Calculated properties

rev-vdW-DF2 predicts that the (110) surface of AuSn5P4 (I4/mmm) (11.1 Å film) has a work function of 4.72 eV.

DFT (LDA) gives a sheet of W5S7Se3 (No. 8) (layer count 1) (remark: doubtful) an EA of 4.09 eV.

r²SCAN+SOC gives MgIr2In (No. 123) a DOS near E_F (about ±0.4 eV) of 0.369 states/eV per atom.

DFT (r2SCAN) predicts that a neutral Ge vacancy in Sr3Al2SnGe (Imm2) (35-atom cell, from the pure elements) has a defect formation energy of 2.77 eV.

hybrid DFT (HSE06) gives Sc4PdIn3 (P4/mmm) a DOS near E_F (about ±0.2 eV) of 0.481 states/eV per atom.

DFT (LDA) predicts that a silicon-for-phosphorus substitution (SiP) (next to 1 Nb and 5 Ta) in TaNbP2 (No. 7) (substituted fraction x = 1/16) (remark: doubtful: it includes the strain energy of another functional's geometry) has a substitution energy E_sub of 1.70 eV.

DFT (r2SCAN) predicts that a (001) film of Cu3Sn (about 10 Å thick, with In for the outermost Sn) has a work function of 4.35 eV.

SOGGA gives InAl5N3As3 (No. 8) (remark: doubtful: it includes the strain energy of another functional's geometry) a ΔH_f of -0.42 eV/atom.

MACE-MPA-0 (machine-learned potential) predicts that Fe4Ni5 (No. 71) has a volume of 11.5 Å³ per atom.

DFT (PBEsol) gives the (100) facet of TiNbSi4 (No. 12) (t_film = 6.8 Å) a surface energy σ of 1.76 J m-2.

DFT (PBEsol) predicts that the (110) facet of Zr2MnCu (No. 123) (t_film = 4.5 Å) has a DOS near E_F (about ±0.2 eV) of 1.129 states/eV per atom, a spin polarisation of the electronic states near the Fermi level of -13.33 % and a maximum atom-resolved spin moment of 1.052 μ_B.

hybrid DFT (HSE06) predicts that the (10-10) facet of Pt3B2 (No. 167) (t_film = 6.8 Å) has a DOS near E_F (about ±0.2 eV) of 0.322 states/eV per atom.